| formula | case | method | remark | result |
|---|---|---|---|---|
| unsupported (001) nanosheet comprising 6 cationic layers of t-Hf<sub>0.5</sub>Zr<sub>0.5</sub>O<sub>2</sub> (P42/nmc) | alternating Hf/Zr planes, coverage of 2 O_ads (peroxo) per 26 Å² per side, indexed to a 3.6 × 3.6 × 5.2 Å cell | r2SCAN+rVV10 | not checked against measurements; rough | triplet energy relative to the singlet 4.0 eV |
| the gas-phase addition OsO4 + H2 → OsO2(OH)2 | - | transition-state theory with Eckart tunneling on r2SCAN-D4//ωB97X-D3(BJ) | not checked against measurements; may be far slower at low pressure | log₁₀ of the rate coefficient in cm³ molecule⁻¹ s⁻¹ at 100 °C in the high-pressure limit -24.7; log₁₀ of the rate coefficient in cm³ molecule⁻¹ s⁻¹ at 200 °C in the high-pressure limit -22.0; log₁₀ of the rate coefficient in cm³ molecule⁻¹ s⁻¹ at 300 °C in the high-pressure limit -20.2; log₁₀ of the rate coefficient in cm³ molecule⁻¹ s⁻¹ at 400 °C in the high-pressure limit -19.0 |
| clean (111) surface of iridium | Cl atom (in ClMoO2; bonded to Mo) of the adsorbed product of the step MoO2Cl2 → MoO2Cl* + Cl*, adsorbate coverage of 0.98 per nm² | RPBE ΔSCF on r2SCAN+rVV10 geometries | its lab check passed, but had no case like this; the product may have lower forms | BE(Cl 2p3/2) relative to the Fermi edge with single-line experimental calibration 198.49 eV |
| amorphous TiO<sub>2</sub> with 4.1 OH/nm² | reaction O-H* + MoO2Cl2 → O-MoO2Cl* + HCl at a full inhibitor layer of butanethiol (bound by BuSH + OH* → C4H9S* + H2O; 2.7 per nm²), less one molecule per cell,, 1.46 nm² periodic slab model | optB88-vdW//r2SCAN+rVV10 | not checked against measurements; one patch of a glass that a learned potential made | apparent barrier (transition state vs. separated reactants) -0.32 eV; activation energy from the adsorbed state 1.14 eV; transition-state destabilization by the inhibitor (positive if raised), inhibited minus uninhibited surface at their respective best sites 0.46 eV; reaction energy from the separated reactants to the adsorbed products -0.61 eV; energy of the separated products relative to the separated reactants -0.34 eV |
| (0001) face of bare ruthenium | ordered monolayer of the sulfonic acid C18H38O3S (R-SO3H → RSO3* + ½ H2, R = octadecyl), coverage 4.54 molecules nm⁻², 2 per surface cell | rev-vdW-DF2 | not checked against measurements | average reaction energy per adsorbate (uncoated surface and gas as reference, negative = favourable) -3.25 eV; area-normalised energy of reaction between the uncoated substrate and the vapour (negative when exothermic) -14.8 eV/nm²; work function of the surface without the monolayer 5.34 eV |
| aqueous oxidation of the Ge-Ge bond of Ge(GeH3)(SiH3)(OH)-GeH3 (a cluster model of SiGe) by HO2⁻ | 3 additional explicit water molecules, 1 M etchant, single-step oxidation | LC-ωPBE-D3(BJ)/SMD//B3LYP-D4 | this method missed its lab check; the change with temperature is unreliable; ωB97M-V's barriers for Ge and SiGe are far above those from measured etch rates | log10 of the per-bond transition state theory rate in s⁻¹ at 80 °C in 1 M etchant -4.6 |
| added chlorine atom in amorphous WN | averaged over cells, tunneling neglected | PBEsol + harmonic transition-state theory on rescaled r2SCAN geometries and vibrations | not checked against measurements; a most stable site has a host atom moved to another place, and a lower one may have been missed; the glass itself settled at a site, which makes this unsure; leaves out a cell with no converged saddle; for H in metallic glasses such barriers are mostly above the measured ones; a learned potential made the glass; may be off by several orders of magnitude | log₁₀ D (D in m²/s) at 25 °C -85.9; log₁₀ D (D in m²/s) at 100 °C -70.0; log₁₀ D (D in m²/s) at 400 °C -41.8 |
| F_O defect in amorphous InGaZnO<sub>4</sub> with a low mass density of 4.75 g cm⁻³ | O site originally coordinated by two Ga at 1.83 and 1.85 Å and one Zn at 1.90 Å | HISS | a learned potential made the glass; not checked against measurements; one site in one model | trap depth E<sub>c</sub> − E<sub>t</sub> (+1/-1) -0.15 eV |